Simulation summary

compound; space group; system; functional; remark; E_surf [J m⁻²]
YPt2GaGe; P4/nmm; (100) surface, 8.3 Å film; HISS; doubtful: it includes the strain energy of another functional's geometry; 1.32
Hg2CdSe2Te; Cmc21; (110)-oriented surface, thickness t = 6.6 Å; MACE-MPA-0 (machine-learned potential); -; 0.13
MgScZr2; Pmm2; (110) surface, 5.1 Å film; HISS; doubtful: it includes the strain energy of another functional's geometry; 1.38
CaBSi; P-6m2; (11-20)-oriented surface, thickness t = 8.8 Å; GGA-PBEsol; -; 1.61
AgCl; P42/mnm; (110) surface, 12.5 Å film; GGA-PBEsol; doubtful: the cells may differ in a second way, such as a distortion that only some of them made, so their differences needn't come from the stated change; 0.12
PdZrHfMg; P4mm; (110)-oriented surface, thickness t = 9.2 Å; HSE06; doubtful: it includes the strain energy of another functional's geometry; 1.63
SrRu2O6; P-31m; (11-20) surface, 7.9 Å film; PET-MAD-S 1.6 (machine-learned potential); -; 0.94
Mo3Nb2Ta; Cmmm; (010)-oriented surface, thickness t = 9.2 Å; BLYP; doubtful: it includes the strain energy of another functional's geometry; 1.96
CsCl-type AgLa; Pm-3m; (110)-oriented surface, thickness t = 10.6 Å; GGA-PBEsol; -; 0.82
Ti2Al2BaO8; P-3; (10-11)-oriented surface, thickness t = 4.1 Å; r²SCAN+D3(BJ); -; 0.95
IrLaSb; P-62m; (10-10)-oriented surface, thickness t = 12.9 Å; GGA-PBEsol; -; 1.00
Zn2CdRb2O4; C2/m; (110)-oriented surface, thickness t = 13.1 Å; r²SCAN+D4; doubtful: the reference from which the result counts may be unsound; 0.64
MgSnP; P4/nmm; (100) surface, 4.4 Å film; LDA; doubtful: it includes the strain energy of another functional's geometry; 0.61
MnP-type PtGe; Pnma; (110) surface, 7.8 Å film; r²SCAN; -; 1.30
Al3Ni3Co; Imm2; (110)-oriented surface, thickness t = 10.5 Å; r²SCAN; -; 1.45
La5Ga4Al; P4/mmm; (101) surface, 14.6 Å film; HISS; doubtful: it includes the strain energy of another functional's geometry; 1.15